Simulation summary

Crystal	Case	Theory	Remark	Result
reaction CuCl* → Cu* + Cl* on Al-terminated θ-CuAl2(001) precovered with 2.7 Al per nm²	slab area 1.46 × 10⁻¹⁴ cm² per cell	harmonic transition-state theory on rev-vdW-DF2	this method missed its lab check on clean surfaces' barriers; the saddle has no imaginary mode on a rigid slab	log₁₀(k_−1/s⁻¹), reverse step, per site with θ = 1 for each reacting adsorbate, T = 300 °C 8.6; base-10 logarithm of the reactive sticking coefficient at 300 °C 0.0
reaction NbBr* + H* → Nb* + HBr* on Si-terminated NbSi<sub>2</sub>(10-12)	-	harmonic transition-state theory on optB88-vdW//rev-vdW-DF2	the same calculation in rev-vdW-DF2 missed its lab check on barriers; the surface itself rearranges; only an estimate, as no saddle converged	log₁₀(k_−1/s⁻¹), reverse step, per site with θ = 1 for each reacting adsorbate, T = 300 °C 12.9
reaction Si(CH3)3(N(C(CH3)(NCH3))(CH3))* → Si(CH3)2(N(C(CH3)(NCH3))(CH3))* + CH3* on Cu(111)	-	harmonic transition-state theory on RPBE//rev-vdW-DF2	-	log₁₀(k_−1/s⁻¹), reverse step, per site with θ = 1 for each reacting adsorbate, T = 300 °C -1.5; base-10 logarithm of the reactive sticking coefficient at 300 °C -33.8
elementary step CO* → C* + O* on CoSi(100) (Co/Si-terminated)	-	harmonic transition-state theory on r2SCAN+rVV10//rev-vdW-DF2	the same calculation in rev-vdW-DF2 missed its lab check on barriers; the surface itself rearranges; the energy of spin polarization is rev-vdW-DF2's; the slab's lower magnetic state isn't used	log₁₀(k_−1/s⁻¹), reverse step, per site with θ = 1 for each reacting adsorbate, T = 300 °C 1.8
*CH<sub>3</sub>CH(CH<sub>3</sub>)CHC(CH<sub>3</sub>)CH<sub>3</sub> → *CH<sub>3</sub>C(CH<sub>3</sub>)CHC(CH<sub>3</sub>)CH<sub>3</sub> + *H over Ru(10-11)	-	harmonic transition-state theory on RPBE//rev-vdW-DF2	-	log₁₀(k_−1/s⁻¹), reverse step, per site with θ = 1 for each reacting adsorbate, T = 300 °C 8.9; base-10 logarithm of the reactive sticking coefficient at 300 °C -11.9
dissociation of adsorbed Si<sub>2</sub>H<sub>6</sub> into adsorbed SiH<sub>3</sub>SiH<sub>2</sub> and H on N(CH<sub>3</sub>)<sub>2</sub>-precovered Mo(110) (4.5 N(CH<sub>3</sub>)<sub>2</sub> per nm²)	slab area 1.12 × 10⁻¹⁴ cm² per cell	harmonic transition-state theory on RPBE//rev-vdW-DF2	the layer rearranges into a higher form than its reference, and a lower one may exist; an adsorbed state may be short-lived; the saddle is mainly another motion than the bond's breaking	log₁₀(k_−1/s⁻¹), reverse step, per site with θ = 1 for each reacting adsorbate, T = 300 °C -10.0
SiCl<sub>3</sub>N(CH<sub>3</sub>)<sub>2</sub>* -> SiCl<sub>2</sub>N(CH<sub>3</sub>)<sub>2</sub>* + Cl* on RhSi(011) with the MnP structure, Si-terminated, in the b < a < c setting	-	harmonic transition-state theory on RPBE//rev-vdW-DF2	-	log₁₀(k_−1/s⁻¹), reverse step, per site with θ = 1 for each reacting adsorbate, T = 300 °C -5.8; base-10 logarithm of the reactive sticking coefficient at 300 °C -15.4
the reaction Pt(CH3)(Cp)* → Pt(Cp)* + CH3* on Si-terminated PtSi(011) (axes b < a < c)	-	harmonic transition-state theory on optB88-vdW//rev-vdW-DF2	the same calculation in rev-vdW-DF2 missed its lab check on barriers; the saddle is mainly another motion than the bond's breaking	log₁₀(k_−1/s⁻¹), reverse step, per site with θ = 1 for each reacting adsorbate, T = 300 °C -0.8